DFT results

an O vacancy near the interface of orthorhombic Hf0.5Zr0.5O2(100) on amorphous SiO2 (0.4 Å into the orthorhombic Hf0.5Zr0.5O2 from interface 2, at a site bonded to 1 Hf + 1 Zr) was studied in HSE06 (remark: one site in one model), where its M_tot (spin) for charge state +2 equals 0.00 μ_B and its d_min(Hf-Zr) across the vacancy, q = +2 equals 3.80 angstrom.
Within r2SCAN, one additional Li atom in an amorphous SiOₓ network with x = 1.5 (defect charge +1, ensemble average over cells) (remark: the glass is a bond-switching model) is found to have a total spin magnetic moment at the initial NEB endpoint of 0 μ_B, a nearest-neighbour distance of Li in the initial state of migration of 1.94 angstrom and an E_strain(IS) of the amorphous host, migration of 0.53 eV.
Within HSE06, interstitial H near the interface of amorphous Al2O3 on bixbyite In2O3(001) (7.3 Å into the bixbyite In2O3 from interface 1, bonded to 1 O at charge +1, bonded to 2 In at charge -1) (remark: one site in one model) is found to have a M_tot (spin) for charge state -1 of 0.00 μ_B, a d(H–In), shortest bond of the H atom, q = -1 of 2.054 angstrom and an intrinsic atomic orbital charge, H atom, q = -1 of -0.25 e.
Within HSE06, near-interfacial interstitial H in a stack of nitrided SiO2 on the polar faces of 4H-SiC (4.9 Å into the 4H-SiC from interface 1, the Si face, (0001), of 4H-SiC against nitrided SiO2, bonded to 1 C + 1 Si at charge +1, bonded to 4 Si at charge -1) (remark: one site in one model) is found to have a M_tot (spin) for charge state +1 of 0.00 μ_B, a d(H–C), shortest bond of the H atom, q = +1 of 1.107 angstrom and an intrinsic atomic orbital charge, H atom, q = +1 of 0.22 e.
Within HSE06, a Si dangling bond (backed by three O) near the interface of SiO2 on Si(111) (4.8 Å into the amorphous SiO2 from interface 2) (remark: one site in one model) is found to have a M_tot (spin) for charge state +1 of 0.00 μ_B, a d(Si–O), shortest bond of the Si atom, q = +1 of 1.546 angstrom and an intrinsic atomic orbital charge, Si atom, q = +1 of 1.91 e.
Within HSE06, Au on Mo's site in free-standing monolayer 2H-MoTe2 (remark: the spin is unsure; may be a broken-symmetry spin state; such sites, shapes and spins missed their lab check) is found to have a total magnetic moment (spin only) in charge state +1 of 2 μ_B, a total magnetic moment (spin only) in charge state 0 of 1 μ_B and a total magnetic moment (spin only) in charge state -1 of 0.0 μ_B.
substitutional O on the Se site in freestanding 2H-MoSe2 monolayer was studied in HSE06 (remark: such sites, shapes and spins missed their lab check), where its total magnetic moment (spin only) in charge state 0 equals 0.0 μ_B, its d(O–Mo) to the nearest neighbour at q = 0 equals 2.04 angstrom and its Bader partial charge on the O atom, cell charge 0 equals -1.10 e.
isolated iron adatom on an unsupported phosphorene monolayer was studied in HSE06 (remark: the same atoms are lower as another defect; such sites, shapes and spins missed their lab check), where its total magnetic moment (spin only) in charge state +1 equals 3 μ_B, its d(Fe–P) to the nearest neighbour at q = +1 equals 2.27 angstrom, its perpendicular height of the Fe atom above the sheet's outermost atomic plane for q = +1 equals 1.14 angstrom, its Bader partial charge on the Fe atom, cell charge +1 equals 0.64 e, its total magnetic moment (spin only) in charge state 0 equals 4 μ_B and its d(Fe–P) to the nearest neighbour at q = 0 equals 2.32 angstrom.
Within HSE06, near-interface N_O with added F in a-SiO2/a-InGaZnO4 (model 2) (at a depth of 3.5 Å in amorphous InGaZnO4 from interface 1) (remark: one site in one model) is found to have a M_tot (spin) for charge state +1 of 1 μ_B and a max. Hirshfeld spin per atom (N, q = +1) of 0.55 μ_B.
Within HSE06, F/arsenene (adatom on a free-standing β-phase monolayer) (remark: such sites, shapes and spins missed their lab check) is found to have a total magnetic moment (spin only) in charge state +1 of 0.0 μ_B, a d(F–As) to the nearest neighbour at q = +1 of 1.74 angstrom, a perpendicular height of the F atom above the sheet's outermost atomic plane for q = +1 of 1.13 angstrom, a Bader partial charge on the F atom, cell charge +1 of -0.69 e, a total magnetic moment (spin only) in charge state 0 of 1 μ_B and a d(F–As) to the nearest neighbour at q = 0 of 1.81 angstrom.
Within HSE06, oxygen interstitial near the heterointerface of an amorphous Al2O3 film on amorphous InGa3Zn2O8 (6.4 Å into the amorphous InGa3Zn2O8 from interface 2, bonded to 1 O at charge +2, bonded to 1 Ga + 2 In + 1 Zn at charge -2) (remark: one site in one model; the defect moves or rebonds away from this site) is found to have a M_tot (spin) for charge state -2 of 0.00 μ_B, a d(O–Ga), shortest bond of the O atom, q = -2 of 1.899 angstrom and an intrinsic atomic orbital charge, O atom, q = -2 of -0.91 e.
oxygen vacancy with incorporated fluorine near the interface between amorphous Al2O3 and the amorphous InGaZn4O7 beneath it (at a depth of 6.4 Å in amorphous InGaZn4O7 from interface 1) was studied in HSE06 (remark: one site in one model), where its M_tot (spin) for charge state +1 equals 0.00 μ_B, its d(F–In), shortest bond of the F atom, q = +1 equals 2.189 angstrom and its intrinsic atomic orbital charge, F atom, q = +1 equals -0.59 e.
one molecule of O2 on a suspended monolayer h-BN membrane lacking one nitrogen atom and the three atoms bonded to it (all 6 pore-rim atoms replaced by oxygen) (at the physisorption minimum) was studied in rev-vdW-DF2 on r2SCAN+rVV10 geometries, where its net magnetic moment equals 2 μ_B.
a Ga dangling bond (backed by three N) with Si in place of the Ga near the interface of Si3N4 on the polar faces of GaN (0.6 Å deep in GaN, interface 1, Ga-face (0001) GaN/Si3N4) was studied in HSE06 (remark: one site in one model), where its M_tot (spin) for charge state +1 equals 1 μ_B, its d(Si–N), shortest bond of the Si atom, q = +1 equals 1.768 angstrom, its intrinsic atomic orbital charge, Si atom, q = +1 equals 1.09 e and its max. Hirshfeld spin per atom (Si, q = +1) equals 0.54 μ_B.
Within HSE06, V_O defect in the interface region of a-Al2O3 on a-In3GaZn2O8 (z = 4.2 Å into a-In3GaZn2O8 (z = 0 at interface 2), bonding neighbors: 3 In) (remark: one site in one model) is found to have a M_tot (spin) for charge state 0 of 0.00 μ_B and a d_min(In–In) across the vacancy, q = 0 of 3.03 angstrom.
In_Hf near the a-HfO2/a-InGaZn4O7 interface (z = 0.7 Å into a-HfO2 (z = 0 at interface 1), bonding neighbors: 5 O) was studied in HSE06 (remark: one site in one model), where its M_tot (spin) for charge state 0 equals 1 μ_B, its d(In–O), shortest bond of the In atom, q = 0 equals 2.045 angstrom, its intrinsic atomic orbital charge, In atom, q = 0 equals 1.13 e and its max. Hirshfeld spin per atom (O, q = 0) equals 0.66 μ_B.
Within HSE06, a Si vacancy with added 2 H near the interface of Si3N4 on Si(001) (at a depth of 3.8 Å in the Si from interface 1) (remark: one site in one model) is found to have a M_tot (spin) for charge state -1 of 1 μ_B and a max. Hirshfeld spin per atom (Si, q = -1) of 0.32 μ_B.
hydrogen interstitial near the heterointerface of an amorphous HfO2 film on amorphous In2O3 (amorphous In2O3 layer, 1.7 Å away from interface 2, bonded to 1 oxygen when the charge is +1 and to 2 indium when it is -1) was studied in HSE06 (remark: one site in one model), where its M_tot (spin) for charge state -1 equals 0.00 μ_B, its d(H–In), shortest bond of the H atom, q = -1 equals 1.743 angstrom and its intrinsic atomic orbital charge, H atom, q = -1 equals -0.17 e.
a Ga dangling bond (backed by two As and one O) with added H near the interface of Al2O3 on cation-terminated In0.5Ga0.5As(001) (0.4 Å into the In0.5Ga0.5As from interface 1, the upper cation-terminated (001) face of In0.5Ga0.5As against Al2O3) was studied in HSE06 (remark: one site in one model), where its M_tot (spin) for charge state 0 equals 0.00 μ_B.
an adatom of Bi on free-standing monolayer GaS was studied in HSE06 (remark: such sites, shapes and spins missed their lab check), where its total magnetic moment (spin only) in charge state +2 equals 1 μ_B, its d(Bi–S) to the nearest neighbour at q = +2 equals 2.62 angstrom, its perpendicular height of the Bi atom above the sheet's outermost atomic plane for q = +2 equals 1.92 angstrom, its Bader partial charge on the Bi atom, cell charge +2 equals 1.07 e, its total magnetic moment (spin only) in charge state +1 equals 2 μ_B and its d(Bi–S) to the nearest neighbour at q = +1 equals 2.60 angstrom.
a Si dangling bond (backed by three Si) near the interface of HfO2/SiO2 on Si(001) (0.7 Å into the Si from interface 4, the lower (001) face of Si against SiO2) was studied in HSE06 (remark: one site in one model), where its M_tot (spin) for charge state 0 equals 1 μ_B, its shortest interatomic distance from the Si atom to a bonded neighbor, Si, charge state 0 equals 2.327 angstrom, its intrinsic atomic orbital charge, Si atom, q = 0 equals -0.05 e and its max. Hirshfeld spin per atom (Si, q = 0) equals 0.55 μ_B.
Within HSE06, V_O with 2 added H near the a-Al2O3/a-InGaZnO4 interface (at a depth of 6.6 Å in amorphous InGaZnO4 from interface 2) (remark: one site in one model; the passivant doesn't stay bonded at the defect) is found to have a M_tot (spin) for charge state +4 of 0.00 μ_B.
Within rev-vdW-DF2 on r2SCAN+rVV10 geometries, one S atom on suspended graphene with a hexagonal hexavacancy whose 6 edge carbons are substituted with N (in its as-landed position) (remark: the spin state depends on the k-mesh) is found to have a net magnetic moment of 1.52 μ_B.
Within HSE06, interstitial H near the interface of SiO2 on the polar faces of GaN (3.4 Å into the amorphous SiO2 from interface 2, the N face, (000-1), of GaN against SiO2, bonded to 1 O at charge +1, bonded to 1 Ga at charge -1) (remark: one site in one model) is found to have a M_tot (spin) for charge state +1 of 0.00 μ_B, a d(H–O), shortest bond of the H atom, q = +1 of 0.970 angstrom and an intrinsic atomic orbital charge, H atom, q = +1 of 0.44 e.